Relaxed structures from a DFT study of a vacancy of Te next to interstitial H in ZnTe (F-43m)

They can include metastable forms, forms that only their symmetry keeps from distorting, and reference structures, such as a clean host or a free molecule. Many lattices were held, and may come from another functional. Learned potentials proposed many of the starting structures, and made any amorphous part.

A supercell with the defect (1 H, 31 Te and 32 Zn atoms, charge +1), relaxed in HSE06:
64
Lattice="0 0 12.2279 0 12.2279 0 -12.2279 0 0" pbc="T T T"
Zn -6.142 6.136 0.019
Zn -0.025 12.178 0.025
Zn -0.327 6.19 0.322
Te -10.66 1.486 1.499
Te -7.643 4.583 1.527
H -1.529 5.613 1.531
Te -4.558 7.644 1.494
Te -7.641 10.652 1.531
Te -1.528 10.655 1.529
Te -4.614 1.49 1.561
Te -10.729 7.646 1.564
Zn -2.737 6.192 2.732
Zn -9.147 6.135 3.031
Zn -3.032 12.179 3.031
Zn -6.08 3.125 3.075
Zn -6.087 9.15 3.068
Zn -12.175 9.222 3.109
Zn -9.106 12.216 3.07
Zn -11.866 2.691 3.418
Te -4.404 4.673 4.402
Te -1.558 1.486 4.624
Te -7.61 1.569 4.584
Te -10.672 4.626 4.613
Te -7.627 7.631 4.587
Te -1.492 7.646 4.556
Te -10.658 10.738 4.627
Te -4.582 10.704 4.585
Zn -6.036 6.09 6.031
Zn -6.115 0.012 6.111
Zn -9.138 3.069 6.146
Zn -3.085 3.123 6.077
Zn -0.026 6.134 6.138
Zn -9.154 9.159 6.131
Zn -3.067 9.15 6.085
Zn -12.215 12.216 6.179
Te -4.582 1.565 7.614
Te -7.644 4.635 7.641
Te -1.53 4.583 7.642
Te -4.588 7.633 7.626
Te -7.643 10.713 7.642
Te -1.525 10.651 7.644
Te -10.701 1.569 7.675
Te -10.698 7.631 7.658
Zn -6.152 3.069 9.132
Zn -3.039 6.136 9.143
Zn -3.067 12.216 9.106
Zn -9.174 0.013 9.17
Zn -12.21 3.125 9.204
Zn -9.253 6.089 9.249
Zn -12.217 9.149 9.199
Zn -6.134 9.162 9.151
Te -1.496 1.49 10.67
Te -7.67 1.565 10.703
Te -4.616 4.627 10.669
Te -7.658 7.634 10.697
Te -1.563 7.643 10.727
Te -10.7 10.704 10.703
Te -4.623 10.739 10.661
Te -10.883 4.674 10.881
Zn -3.407 2.712 11.876
Zn -9.208 3.123 12.198
Zn -9.2 9.15 12.218
Zn -3.113 9.215 12.172
Zn -6.178 12.217 12.217

A supercell with the defect (1 H, 31 Te and 32 Zn atoms, charge +1), relaxed in PBEsol:
64
Lattice="0 0 12.2279 0 12.2279 0 -12.2279 0 0" pbc="T T T"
Zn -6.146 6.131 0.013
Zn -0.027 12.177 0.027
Zn -0.318 6.231 0.313
Te -10.65 1.475 1.503
Te -7.643 4.581 1.526
H -1.527 5.705 1.531
Te -4.572 7.652 1.489
Te -7.641 10.656 1.532
Te -1.527 10.651 1.531
Te -4.622 1.479 1.559
Te -10.716 7.657 1.571
Zn -2.745 6.231 2.739
Zn -9.146 6.13 3.033
Zn -3.031 12.177 3.031
Zn -6.079 3.125 3.073
Zn -12.175 9.224 3.111
Zn -6.094 9.155 3.068
Zn -9.105 12.214 3.077
Zn -11.84 2.664 3.445
Te -4.407 4.675 4.406
Te -1.554 1.475 4.634
Te -7.604 1.565 4.586
Te -10.66 4.619 4.624
Te -7.626 7.63 4.589
Te -1.486 7.657 4.569
Te -10.654 10.734 4.632
Te -4.581 10.701 4.585
Zn -6.04 6.089 6.033
Zn -6.114 0.009 6.11
Zn -9.136 3.059 6.148
Zn -3.087 3.122 6.074
Zn -0.024 6.129 6.139
Zn -9.154 9.157 6.131
Zn -3.067 9.155 6.09
Zn -12.208 12.214 6.18
Te -4.582 1.559 7.611
Te -7.644 4.627 7.64
Te -1.53 4.58 7.642
Te -4.588 7.632 7.626
Te -7.641 10.71 7.643
Te -1.524 10.654 7.645
Te -10.699 1.565 7.681
Te -10.697 7.629 7.658
Zn -6.157 3.058 9.127
Zn -3.043 6.131 9.139
Zn -6.135 9.161 9.149
Zn -3.073 12.213 9.106
Zn -9.174 0.008 9.17
Zn -12.212 3.125 9.207
Zn -9.251 6.089 9.245
Zn -12.216 9.154 9.192
Te -1.497 1.478 10.663
Te -7.673 1.559 10.702
Te -4.629 4.622 10.656
Te -7.659 7.633 10.696
Te -1.568 7.652 10.713
Te -10.7 10.701 10.705
Te -4.624 10.733 10.661
Te -10.879 4.675 10.878
Zn -3.44 2.682 11.845
Zn -9.211 3.122 12.197
Zn -9.194 9.155 12.218
Zn -3.113 9.212 12.172
Zn -6.178 12.213 12.211

A supercell with the defect (1 H, 31 Te and 32 Zn atoms, charge +1), relaxed in RPBE:
64
Lattice="0 0 12.2279 0 12.2279 0 -12.2279 0 0" pbc="T T T"
Zn -6.141 6.145 0.026
Zn -0.03 12.176 0.029
Zn -0.342 6.127 0.339
Te -10.667 1.496 1.489
Te -7.643 4.581 1.526
H -1.528 5.515 1.53
Te -4.546 7.63 1.51
Te -1.527 10.644 1.53
Te -7.64 10.653 1.532
Te -4.606 1.499 1.571
Te -10.741 7.635 1.551
Zn -2.72 6.128 2.715
Zn -9.148 6.143 3.021
Zn -3.029 12.176 3.028
Zn -9.114 0 3.064
Zn -6.083 3.128 3.079
Zn -6.084 9.15 3.07
Zn -12.173 9.214 3.111
Zn -11.899 2.727 3.386
Te -4.399 4.676 4.399
Te -1.505 7.635 4.543
Te -1.568 1.496 4.618
Te -7.612 1.572 4.585
Te -10.681 4.642 4.604
Te -7.628 7.631 4.588
Te -10.66 10.742 4.625
Te -4.583 10.709 4.588
Zn -6.035 6.09 6.03
Zn -6.119 0.018 6.114
Zn -9.151 3.078 6.133
Zn -3.095 3.126 6.08
Zn -0.037 6.142 6.137
Zn -3.068 9.15 6.081
Zn -9.159 9.163 6.127
Zn -12.221 -0.001 6.171
Te -4.582 1.566 7.62
Te -7.645 4.636 7.639
Te -1.531 4.581 7.643
Te -4.587 7.635 7.628
Te -7.642 10.712 7.642
Te -1.524 10.651 7.645
Te -10.7 1.572 7.672
Te -10.698 7.631 7.657
Zn -6.145 3.077 9.14
Zn -3.031 6.145 9.145
Zn -3.061 12.226 9.114
Zn -9.171 0.017 9.166
Zn -12.205 3.128 9.202
Zn -9.255 6.09 9.249
Zn -12.214 9.149 9.202
Zn -6.13 9.168 9.154
Te -1.486 1.499 10.679
Te -7.665 1.566 10.702
Te -4.611 4.643 10.675
Te -7.656 7.635 10.697
Te -1.546 7.629 10.74
Te -10.697 10.709 10.703
Te -4.618 10.74 10.667
Te -10.886 4.677 10.885
Zn -3.377 2.75 11.908
Zn -9.205 3.126 12.189
Zn -9.204 9.15 12.216
Zn -3.114 9.202 12.171
Zn -6.17 12.227 12.223
